Relaxed structures from a DFT study of P on Ge's site at the 90° Shockley partial in Ge (Fd-3m)

They can include metastable forms and reference structures, such as a clean host or a free molecule. Learned potentials proposed many of the starting structures, and made any amorphous part.

The defect in the dipole's cell (Ge575P, charge +1), relaxed in r2SCAN:
576
Lattice="19.6666 -19.7399 -0.006 21.9507 19.7399 -0.0039 0 0 16.0607" pbc="T T T"
Ge 17.176 -13.567 0.033
Ge 24.102 -13.559 0.038
Ge 19.489 -12.745 0.029
Ge 26.37 -12.69 0.032
Ge 12.449 -10.301 0.024
Ge 7.806 -6.955 0.049
Ge 10.135 -6.049 0.044
Ge 32.06 3.468 0.028
Ge 32.068 6.004 0.021
Ge 34.396 6.93 0.03
Ge 27.418 9.454 -0.002
Ge 29.759 10.28 0.024
Ge 15.828 12.726 0.013
Ge 22.721 12.744 0.031
Ge 18.108 13.568 0.028
Ge 25.034 13.563 0.042
Ge 21.937 -16.858 0.089
Ge 17.278 -16.031 0.067
Ge 10.125 -3.525 0.069
Ge 33.141 -2.999 0.068
Ge 5.288 -2.873 0.108
Ge 39.612 -0.416 0.143
Ge 36.918 2.865 0.069
Ge 9.042 3.031 0.117
Ge 4.543 3.725 0.097
Ge 18.01 16.022 0.076
Ge 24.931 16.027 0.083
Ge 20.283 16.861 0.081
Ge 2.596 0.419 0.186
Ge 37.245 0.402 0.174
Ge 32.594 -0.616 0.255
Ge 4.949 -0.411 0.26
Ge 9.492 0.653 0.545
Ge 11.866 0.669 1.494
Ge 30.279 -0.621 1.552
Ge 16.442 -0.415 1.773
Ge 18.799 0.412 1.843
Ge 29.774 -10.22 1.944
Ge 32.083 -7.086 1.941
Ge 27.518 -6.184 1.932
Ge 20.762 -3.703 1.917
Ge 27.58 -3.746 1.905
Ge 13.729 -3.635 1.901
Ge 29.886 -3.016 1.882
Ge 16.128 -2.867 1.899
Ge 23.089 -2.864 1.915
Ge 23.336 -0.404 1.88
Ge 25.666 0.432 1.856
Ge 19.097 2.867 1.899
Ge 26.055 2.876 1.922
Ge 12.309 3.051 1.865
Ge 21.429 3.704 1.913
Ge 28.457 3.653 1.929
Ge 14.62 3.759 1.881
Ge 14.679 6.2 1.925
Ge 16.979 7.005 1.943
Ge 10.122 7.106 1.943
Ge 13.66 -13.604 2.046
Ge 20.656 -13.566 2.043
Ge 15.985 -12.758 2.035
Ge 22.95 -12.737 2.038
Ge 15.963 -10.282 2.003
Ge 22.91 -10.278 1.996
Ge 18.291 -9.463 1.993
Ge 11.288 -9.434 2.033
Ge 25.2 -9.436 1.987
Ge 18.325 -6.994 1.956
Ge 25.22 -6.989 1.953
Ge 11.305 -6.923 2.039
Ge 20.652 -6.169 1.95
Ge 34.35 -6.219 2.02
Ge 13.661 -6.122 1.956
Ge 28.537 6.13 1.973
Ge 21.547 6.169 1.951
Ge 30.906 6.898 2.023
Ge 23.877 6.993 1.96
Ge 30.923 9.412 2.03
Ge 16.999 9.456 1.978
Ge 23.915 9.461 1.998
Ge 12.434 10.241 1.95
Ge 19.295 10.285 1.993
Ge 26.244 10.276 2.01
Ge 19.256 12.744 2.031
Ge 26.222 12.75 2.044
Ge 21.553 13.568 2.042
Ge 18.471 -16.853 2.083
Ge 20.767 -16.026 2.085
Ge 6.597 -6.153 2.062
Ge 34.283 -3.782 2.067
Ge 6.519 -3.676 2.101
Ge 36.52 -2.881 2.077
Ge 8.836 -2.772 2.115
Ge 40.731 0.419 2.149
Ge 33.36 2.75 2.07
Ge 5.692 2.895 2.115
Ge 35.681 3.659 2.066
Ge 7.914 3.827 2.113
Ge 7.85 6.259 2.051
Ge 21.446 16.029 2.083
Ge 23.741 16.854 2.096
Ge 1.468 -0.42 2.179
Ge 36.117 -0.434 2.202
Ge 33.698 0.285 2.275
Ge 6.063 0.442 2.288
Ge 8.44 -0.328 2.481
Ge 12.928 -0.314 3.578
Ge 29.237 0.32 3.636
Ge 26.846 -0.411 3.803
Ge 15.324 0.425 3.757
Ge 28.627 -7.02 3.941
Ge 30.942 -6.312 3.936
Ge 30.94 -3.912 3.904
Ge 17.275 -3.702 3.916
Ge 24.212 -3.687 3.924
Ge 19.63 -2.878 3.92
Ge 26.527 -2.861 3.903
Ge 12.561 -2.765 3.899
Ge 19.902 -0.418 3.87
Ge 22.243 0.428 3.89
Ge 29.631 2.767 3.917
Ge 15.668 2.874 3.884
Ge 22.558 2.883 3.925
Ge 17.985 3.698 3.908
Ge 24.916 3.71 3.932
Ge 11.26 3.935 3.898
Ge 18.092 6.162 3.949
Ge 11.262 6.338 3.939
Ge 13.578 7.041 3.939
Ge 17.177 -13.564 4.048
Ge 19.49 -12.743 4.044
Ge 26.372 -12.688 4.046
Ge 12.452 -10.294 4.04
Ge 19.456 -10.278 4.006
Ge 26.336 -10.252 4
Ge 14.789 -9.457 4.007
Ge 21.766 -9.45 3.999
Ge 28.627 -9.439 3.954
Ge 14.82 -6.972 3.97
Ge 21.798 -6.986 3.963
Ge 17.17 -6.171 3.958
Ge 24.106 -6.149 3.955
Ge 32.074 6.031 4.046
Ge 25.03 6.176 3.97
Ge 34.404 6.941 4.047
Ge 20.405 6.991 3.961
Ge 27.383 6.977 3.983
Ge 13.578 9.46 3.96
Ge 20.44 9.455 3.997
Ge 27.417 9.458 4.017
Ge 15.868 10.277 3.99
Ge 22.752 10.278 4.008
Ge 29.76 10.277 4.04
Ge 15.831 12.715 4.028
Ge 22.721 12.744 4.044
Ge 18.106 13.57 4.042
Ge 21.937 -16.857 4.1
Ge 17.282 -16.028 4.083
Ge 24.103 -13.558 4.052
Ge 7.807 -6.956 4.064
Ge 10.136 -6.049 4.06
Ge 10.126 -3.525 4.084
Ge 33.162 -3.003 4.097
Ge 5.29 -2.873 4.119
Ge 36.922 2.872 4.085
Ge 9.042 3.031 4.133
Ge 32.082 3.509 4.054
Ge 4.543 3.726 4.11
Ge 25.034 13.562 4.055
Ge 18.003 16.026 4.083
Ge 24.933 16.026 4.094
Ge 20.279 16.863 4.094
Ge 39.614 -0.414 4.161
Ge 2.599 0.42 4.186
Ge 37.248 0.409 4.193
Ge 4.95 -0.411 4.267
Ge 32.694 -0.62 4.46
Ge 9.492 0.653 4.56
Ge 11.864 0.669 5.509
Ge 30.351 -0.643 5.553
Ge 16.438 -0.415 5.794
Ge 25.757 0.422 5.842
Ge 27.528 -6.175 5.945
Ge 20.772 -3.698 5.932
Ge 27.592 -3.734 5.916
Ge 13.727 -3.635 5.917
Ge 29.907 -3.027 5.898
Ge 16.127 -2.867 5.916
Ge 23.104 -2.857 5.928
Ge 23.396 -0.402 5.879
Ge 18.793 0.414 5.869
Ge 19.096 2.869 5.917
Ge 26.076 2.873 5.931
Ge 12.308 3.051 5.882
Ge 28.48 3.636 5.937
Ge 21.428 3.707 5.933
Ge 14.619 3.76 5.899
Ge 14.678 6.202 5.944
Ge 15.967 -10.276 6.019
Ge 22.915 -10.272 6.011
Ge 29.775 -10.217 5.96
Ge 18.295 -9.458 6.009
Ge 25.206 -9.43 6.003
Ge 32.083 -7.075 5.956
Ge 18.33 -6.99 5.971
Ge 25.228 -6.982 5.968
Ge 20.658 -6.164 5.966
Ge 34.359 -6.234 6.039
Ge 13.66 -6.121 5.973
Ge 28.546 6.119 5.984
Ge 21.546 6.172 5.969
Ge 30.909 6.905 6.048
Ge 16.978 7.006 5.959
Ge 23.876 6.995 5.98
Ge 10.122 7.108 5.959
Ge 17 9.455 5.996
Ge 23.914 9.462 6.015
Ge 12.433 10.249 5.965
Ge 19.297 10.283 6.006
Ge 26.243 10.278 6.027
Ge 19.26 12.741 6.042
Ge 18.481 -16.849 6.095
Ge 20.775 -16.021 6.099
Ge 13.668 -13.591 6.064
Ge 20.661 -13.561 6.058
Ge 15.993 -12.75 6.051
Ge 22.955 -12.732 6.053
Ge 11.289 -9.432 6.05
Ge 11.304 -6.921 6.056
Ge 6.596 -6.152 6.076
Ge 34.299 -3.803 6.087
Ge 6.518 -3.675 6.115
Ge 36.53 -2.888 6.097
Ge 8.835 -2.771 6.13
Ge 40.765 0.427 6.148
Ge 33.381 2.77 6.098
Ge 5.691 2.896 6.129
Ge 35.7 3.674 6.085
Ge 7.913 3.828 6.127
Ge 7.851 6.261 6.066
Ge 30.923 9.417 6.05
Ge 26.221 12.752 6.06
Ge 21.556 13.567 6.054
Ge 21.452 16.027 6.091
Ge 23.746 16.853 6.106
Ge 1.49 -0.419 6.183
Ge 36.17 -0.434 6.241
Ge 6.06 0.442 6.3
Ge 33.785 0.327 6.419
Ge 8.438 -0.327 6.495
Ge 12.922 -0.314 7.593
Ge 29.326 0.308 7.686
Ge 26.911 -0.409 7.818
Ge 15.316 0.425 7.772
Ge 30.954 -3.897 7.936
Ge 17.28 -3.7 7.93
Ge 24.228 -3.678 7.938
Ge 19.638 -2.874 7.934
Ge 26.548 -2.853 7.92
Ge 12.558 -2.766 7.915
Ge 19.93 -0.417 7.878
Ge 22.288 0.423 7.896
Ge 29.654 2.765 7.935
Ge 15.667 2.873 7.899
Ge 22.57 2.881 7.937
Ge 17.983 3.7 7.924
Ge 24.93 3.7 7.946
Ge 11.259 3.937 7.914
Ge 19.462 -10.272 8.022
Ge 26.34 -10.246 8.016
Ge 14.792 -9.454 8.023
Ge 21.773 -9.444 8.014
Ge 28.631 -9.43 7.97
Ge 14.822 -6.969 7.985
Ge 21.806 -6.98 7.978
Ge 28.632 -7.009 7.959
Ge 30.948 -6.299 7.956
Ge 17.174 -6.168 7.973
Ge 24.116 -6.141 7.971
Ge 18.091 6.162 7.965
Ge 25.035 6.169 7.983
Ge 11.262 6.34 7.956
Ge 13.576 7.049 7.956
Ge 20.403 6.993 7.976
Ge 27.389 6.966 7.997
Ge 13.576 9.472 7.978
Ge 20.44 9.457 8.012
Ge 27.419 9.451 8.03
Ge 15.87 10.277 8.01
Ge 22.752 10.281 8.024
Ge 21.94 -16.854 8.116
Ge 17.298 -16.019 8.098
Ge 17.187 -13.557 8.063
Ge 24.106 -13.554 8.068
Ge 19.499 -12.736 8.06
Ge 26.374 -12.683 8.062
Ge 12.455 -10.29 8.056
Ge 7.804 -6.952 8.079
Ge 10.134 -6.048 8.075
Ge 10.123 -3.525 8.1
Ge 33.184 -3.004 8.109
Ge 5.289 -2.873 8.135
Ge 36.943 2.88 8.1
Ge 9.04 3.032 8.148
Ge 32.101 3.505 8.085
Ge 4.545 3.729 8.126
Ge 32.082 6.032 8.069
Ge 34.41 6.946 8.065
Ge 29.758 10.284 8.055
Ge 15.837 12.715 8.051
Ge 22.721 12.746 8.059
Ge 18.116 13.562 8.054
Ge 25.034 13.565 8.071
Ge 18.025 16.014 8.092
Ge 24.932 16.028 8.11
Ge 20.297 16.86 8.105
Ge 39.678 -0.412 8.162
Ge 2.603 0.422 8.201
Ge 37.343 0.427 8.186
Ge 4.953 -0.41 8.282
Ge 32.762 -0.624 8.542
Ge 9.486 0.654 8.577
Ge 11.859 0.668 9.525
Ge 30.417 -0.607 9.665
Ge 16.44 -0.415 9.802
Ge 20.779 -3.696 9.944
Ge 27.608 -3.718 9.94
Ge 13.728 -3.634 9.931
Ge 29.923 -2.991 9.925
Ge 16.128 -2.866 9.929
Ge 23.113 -2.855 9.942
Ge 23.432 -0.402 9.896
Ge 18.797 0.413 9.869
Ge 25.814 0.409 9.872
Ge 19.098 2.868 9.928
Ge 26.089 2.865 9.947
Ge 12.306 3.05 9.897
Ge 21.431 3.706 9.942
Ge 14.618 3.759 9.912
Ge 15.969 -10.275 10.034
Ge 22.919 -10.268 10.027
Ge 29.778 -10.209 9.977
Ge 18.297 -9.456 10.024
Ge 25.211 -9.423 10.018
Ge 32.082 -7.053 9.984
Ge 18.333 -6.988 9.986
Ge 25.236 -6.973 9.984
Ge 20.661 -6.161 9.979
Ge 27.536 -6.16 9.964
Ge 13.661 -6.12 9.987
Ge 28.491 3.622 9.958
Ge 28.551 6.11 10
Ge 14.678 6.2 9.957
Ge 21.547 6.171 9.981
Ge 16.979 7.004 9.976
Ge 23.877 6.993 9.991
Ge 10.123 7.114 9.975
Ge 17.002 9.452 10.014
Ge 23.914 9.461 10.028
Ge 12.433 10.266 9.986
Ge 19.297 10.282 10.023
Ge 26.244 10.276 10.04
Ge 18.486 -16.847 10.114
Ge 20.778 -16.019 10.116
Ge 13.674 -13.593 10.079
Ge 20.664 -13.558 10.074
Ge 15.997 -12.75 10.066
Ge 22.958 -12.728 10.069
Ge 11.29 -9.43 10.066
Ge 11.304 -6.92 10.071
Ge 6.595 -6.151 10.092
Ge 34.363 -6.224 10.062
Ge 34.319 -3.789 10.102
Ge 6.516 -3.674 10.132
Ge 36.563 -2.902 10.104
Ge 8.833 -2.771 10.146
Ge 33.406 2.742 10.131
Ge 5.691 2.898 10.145
Ge 35.713 3.671 10.102
Ge 7.913 3.831 10.143
Ge 7.852 6.264 10.082
Ge 30.907 6.915 10.059
Ge 30.922 9.424 10.062
Ge 19.263 12.74 10.06
Ge 26.221 12.751 10.074
Ge 21.558 13.566 10.072
Ge 21.455 16.026 10.11
Ge 23.747 16.855 10.124
Ge 1.498 -0.417 10.203
Ge 36.315 -0.444 10.216
Ge 40.779 0.429 10.173
Ge 6.056 0.443 10.319
Ge 33.984 0.306 10.417
Ge 8.434 -0.327 10.512
Ge 12.925 -0.314 11.607
Ge 29.399 0.273 11.837
Ge 15.321 0.425 11.784
Ge 17.279 -3.7 11.943
Ge 19.637 -2.876 11.944
Ge 26.55 -2.851 11.947
Ge 12.559 -2.765 11.93
Ge 19.921 -0.418 11.881
Ge 26.958 -0.412 11.874
Ge 22.271 0.423 11.888
Ge 15.668 2.872 11.912
Ge 22.567 2.88 11.947
Ge 17.985 3.697 11.937
Ge 11.259 3.936 11.928
Ge 19.461 -10.273 12.037
Ge 26.347 -10.237 12.031
Ge 14.791 -9.455 12.037
Ge 21.771 -9.445 12.029
Ge 28.639 -9.413 11.986
Ge 14.822 -6.97 11.999
Ge 21.805 -6.98 11.992
Ge 28.644 -6.986 11.979
Ge 17.173 -6.169 11.987
Ge 30.957 -6.242 11.982
Ge 24.115 -6.14 11.986
Ge 30.956 -3.821 11.982
Ge 24.23 -3.678 11.954
Ge 29.647 2.748 11.966
Ge 24.928 3.7 11.953
Ge 18.093 6.16 11.98
Ge 25.034 6.169 11.994
Ge 11.262 6.339 11.969
Ge 13.577 7.044 11.967
Ge 20.405 6.992 11.991
Ge 27.387 6.967 12.007
Ge 13.578 9.465 11.988
Ge 20.44 9.456 12.029
Ge 27.418 9.452 12.043
Ge 15.87 10.275 12.024
Ge 22.753 10.279 12.039
Ge 21.94 -16.854 12.134
Ge 17.296 -16.022 12.116
Ge 17.186 -13.56 12.08
Ge 24.108 -13.551 12.084
Ge 19.497 -12.738 12.075
Ge 26.377 -12.676 12.077
Ge 12.455 -10.292 12.07
Ge 7.804 -6.953 12.095
Ge 10.134 -6.048 12.091
Ge 10.123 -3.524 12.115
Ge 33.209 -2.934 12.117
Ge 36.943 2.871 12.12
Ge 32.077 3.52 12.077
Ge 4.546 3.731 12.142
Ge 32.079 6.04 12.07
Ge 34.409 6.943 12.078
Ge 29.758 10.282 12.071
Ge 15.838 12.713 12.068
Ge 22.721 12.744 12.076
Ge 18.116 13.559 12.074
Ge 25.034 13.564 12.087
Ge 18.025 16.009 12.117
Ge 24.931 16.028 12.128
Ge 20.295 16.858 12.124
Ge 5.288 -2.872 12.152
Ge 39.687 -0.414 12.187
Ge 2.597 0.422 12.228
Ge 37.357 0.42 12.223
Ge 9.041 3.031 12.163
P 32.817 -0.6 12.284
Ge 4.949 -0.41 12.303
Ge 9.488 0.653 12.592
Ge 11.862 0.668 13.54
Ge 16.442 -0.416 13.816
Ge 13.729 -3.635 13.946
Ge 16.129 -2.867 13.943
Ge 30.451 -0.554 13.923
Ge 23.382 -0.403 13.894
Ge 18.8 0.412 13.882
Ge 25.737 0.414 13.856
Ge 19.098 2.867 13.942
Ge 12.307 3.05 13.911
Ge 14.619 3.758 13.927
Ge 15.964 -10.282 14.048
Ge 22.913 -10.274 14.042
Ge 29.776 -10.213 13.989
Ge 18.292 -9.461 14.039
Ge 25.204 -9.43 14.033
Ge 32.081 -7.067 13.986
Ge 18.328 -6.992 14
Ge 25.226 -6.983 14
Ge 20.656 -6.165 13.994
Ge 27.523 -6.168 13.984
Ge 13.661 -6.121 14.002
Ge 20.771 -3.7 13.958
Ge 27.599 -3.73 13.963
Ge 23.101 -2.859 13.954
Ge 29.892 -2.943 13.977
Ge 26.073 2.865 13.959
Ge 28.474 3.635 13.968
Ge 21.431 3.704 13.955
Ge 28.544 6.117 14.012
Ge 14.679 6.199 13.971
Ge 21.548 6.17 13.996
Ge 16.98 7.003 13.99
Ge 23.878 6.992 14.005
Ge 10.123 7.111 13.988
Ge 17.001 9.452 14.029
Ge 23.915 9.46 14.043
Ge 12.434 10.255 13.991
Ge 19.297 10.282 14.04
Ge 18.481 -16.852 14.133
Ge 20.774 -16.023 14.134
Ge 13.662 -13.608 14.093
Ge 20.66 -13.563 14.09
Ge 15.987 -12.759 14.081
Ge 22.954 -12.733 14.084
Ge 11.289 -9.433 14.079
Ge 11.305 -6.922 14.085
Ge 6.596 -6.151 14.108
Ge 34.35 -6.21 14.06
Ge 34.303 -3.771 14.124
Ge 6.516 -3.675 14.147
Ge 36.549 -2.895 14.121
Ge 33.356 2.735 14.086
Ge 35.68 3.652 14.109
Ge 7.851 6.262 14.096
Ge 30.906 6.905 14.072
Ge 30.922 9.416 14.077
Ge 26.244 10.276 14.054
Ge 19.261 12.74 14.08
Ge 26.221 12.751 14.09
Ge 21.557 13.566 14.089
Ge 21.451 16.027 14.13
Ge 23.744 16.854 14.143
Ge 8.834 -2.771 14.162
Ge 1.487 -0.419 14.231
Ge 36.201 -0.447 14.199
Ge 40.76 0.423 14.208
Ge 5.691 2.897 14.161
Ge 7.914 3.829 14.158
Ge 33.805 0.269 14.258
Ge 6.057 0.442 14.336
Ge 8.436 -0.327 14.529
Ge 12.928 -0.314 15.621
Ge 29.057 0.324 15.759
Ge 15.324 0.424 15.799
Ge 12.561 -2.766 15.944
Ge 19.915 -0.419 15.9
Ge 26.732 -0.418 15.904
Ge 22.262 0.423 15.91
Ge 15.669 2.872 15.927
Ge 11.26 3.937 15.943
Ge 26.334 -10.255 16.045
Ge 21.764 -9.453 16.044
Ge 28.624 -9.442 16
Ge 14.819 -6.974 16.014
Ge 21.793 -6.99 16.008
Ge 28.621 -7.026 15.989
Ge 30.935 -6.324 15.991
Ge 17.17 -6.172 16.002
Ge 24.1 -6.154 16.002
Ge 30.927 -3.93 15.96
Ge 17.277 -3.702 15.958
Ge 24.2 -3.695 15.972
Ge 19.634 -2.878 15.961
Ge 26.509 -2.872 15.958
Ge 29.586 2.747 15.988
Ge 22.562 2.88 15.964
Ge 17.986 3.696 15.952
Ge 24.921 3.703 15.967
Ge 18.094 6.159 15.994
Ge 25.033 6.171 16.011
Ge 11.263 6.34 15.983
Ge 13.578 7.044 15.981
Ge 20.406 6.991 16.006
Ge 27.385 6.972 16.022
Ge 13.578 9.466 16.001
Ge 20.44 9.455 16.044
Ge 15.867 10.285 16.034
Ge 19.454 -10.28 16.052
Ge 14.786 -9.461 16.051
Ge 22.753 10.279 16.054
